Simulation summary

At the PET-MAD-S 1.6 (machine-learned potential) level, Sr2TiNbO6 (Fm-3m) shows a V/N of 13 Å³ per atom.